DFT results

1. a-SiO2 with an OH site density of 4.1 sites/nm², reaction O-[C3H9Si]* + GaMe3 → O-GaMe2* + [C3H9Si]Me (GaMe3 = trimethylgallium) at a full inhibitor layer of (dimethylamino)trimethylsilane (bound by SiMe3(NMe2) + H* → SiC3H9* + C2H7N; 2.8 per nm²), less one molecule per cell,, 1.45 nm² supercell, gas pressure 10 Pa: transition-state theory on r2SCAN+rVV10 (remark: not checked against measurements; includes a rearrangement of the surface; one patch of a glass that a learned potential made; the slab has a lower form; with estimated vibrations) lg(r_net / s⁻¹) per site, competing pathways excluded, T = 150 °C -20.7, lg(r_net / s⁻¹) per site, competing pathways excluded, T = 250 °C -17.2, lg(r_net / s⁻¹) per site, competing pathways excluded, T = 350 °C -14.7
2. a-HfO2 with an OH site density of 6.7 sites/nm², reaction Hf(NMe2)4 → HfC8H24N4(H)* (in which the surface's O-H bond parts, with what it took from the surface in brackets; Hf(NMe2)4 = tetrakis(dimethylamido)hafnium) at a full inhibitor layer of HCOOH (bound by HCOOH + OH* → CHO2* + H2O; 6.7 per nm²), less one molecule per cell,, 1.19 nm² supercell, gas pressure 10 Pa: transition-state theory on HSE06-D3(BJ)//r2SCAN+rVV10 (remark: not checked against measurements; an unconfirmed saddle; one patch of a glass that a learned potential made; the product can fall back, so it assumes a further step that takes 1 s; with estimated vibrations) lg(r_net / s⁻¹) per site, competing pathways excluded, T = 150 °C -12.0, lg(r_net / s⁻¹) per site, competing pathways excluded, T = 250 °C -13.7, lg(r_net / s⁻¹) per site, competing pathways excluded, T = 350 °C -14.8